{"compound": "BaMn2PbGe", "space_group": "Cmcm", "method": "DFT-PBEsol", "remark": "not the ground state; doubtful: the cell and its end members may not have kept one structure", "ΔE_mix vs. I4/mmm BaMn2Ge2 and I4/mmm BaMn2Pb2 [meV/atom]": 31.49}